PBEsol run on CaMg₃Te₄ (calcium magnesium telluride) (#221) finished: formation energy from the elements = -0.99 eV/atom
CAM-B3LYP+SOC run on Al₄AsPSb₂ (#160) finished: theoretical E_gap = 3.61 eV
HSE06 run on PbFCl-type FLaS finished: theoretical E_gap = 2.34 eV; vs observed: optical gap 3.0 eV (tetragonal, PbFCl type, diffuse reflectance)
rev-vdW-DF2 run on trigonal Se (P3121), +4.5% biaxial strain in the (0001) plane finished: strain-induced change in total energy = 7.250 meV per atom, mean in-plane stress σ_∥ (positive = tensile) = 0.990 GPa
r²SCAN run on BiInSb₂Se₆ (#44) (remark: doubtful) finished: D(E) averaged from about 0.2 eV below to about 0.2 eV above E_F = 0.407 states/eV per atom
PBEsol run on La-Ni-Ag compound LaNi₂Ag₃ (#191) finished: elastic modulus C33 = 196.6 GPa, elastic modulus C44 = 47.54 GPa, direction-averaged Drude plasma frequency = 3.505 eV, ab-plane unscreened plasma frequency = 3.191 eV, Drude plasma frequency for light polarized along c = 4.060 eV, orientation-averaged ρλ product = 21.53 10⁻¹⁶ Ω m²
HISS run on Cd₄Bi₆O₁₃ (cadmium bismuth oxide) (#38), at the lattice parameters of Ca₄Bi₆O₁₃ finished: theoretical minimum direct energy gap = 3.474 eV
HISS run on Nb2As (I4/mmm) finished: cell volume per atom = 16.8 Å^3/atom
r²SCAN run on CN₂Zn (#122), uniaxial [110] strain of -0.5% finished: strain-induced change in total energy = 0.056 meV per atom, uniaxial stress (tension positive) = -0.275 GPa
LDA run on NiAu2In (P4/mmm), on the lattice of PdAu2In finished: theoretical E_gap = 0.00 eV
rSCAN run on GeSSe (#24) finished: cell volume per atom = 26.2 Å^3/atom
r²SCAN+D3(BJ) run on RbNaZnS₂ (rubidium sodium zinc sulfide) (#15) finished: cell volume per atom = 24.8 Å^3/atom